Calculated properties

According to HSE06 hybrid DFT, the (11-20) surface of delafossite AgInO2 in R-3m (ending in AgInO2 over AgInO2, from the bulk band edges) has an E_vac − E_VBM of 5.71 eV. According to HSE06 hybrid DFT, the (001) surface of HfTiO4 in I-4m2 (ending in O over Ti, from the bulk band edges) has an E_vac − E_VBM of 7.66 eV.